When monoclinic Mn4Zn5Ga2 (P2/m) is calculated with DFT (r2SCAN), the maximum spin moment within an atomic sphere is 3.71 μB.
When tetragonal CeUSbN2 (I4mm) is calculated with DFT (r2SCAN), the maximum spin moment within an atomic sphere is 1.05 μB.